## InGaZnO4 in a low-density amorphous state at 5.53 g/cm³, O atom (bonded to 1 In, 1 Ga and 2 Zn; 3.11 Å from the defect) at interstitial H (charge -1; as a hydroxyl; nearest metals Zn at 2.3 Å, Zn at 2.4 Å, Ga at 3.0 Å, In at 3.0 Å and Zn at 3.0 Å)
LAK on r2SCAN geometries results
remark: such values missed their lab check; a learned potential made the glass; metals trap two of the electrons, and in HSE06 such forms are almost never as stable as charge +1; includes a lasting rearrangement of the glass
quadrupole coupling C_Q of ¹⁷O: 2.23 MHz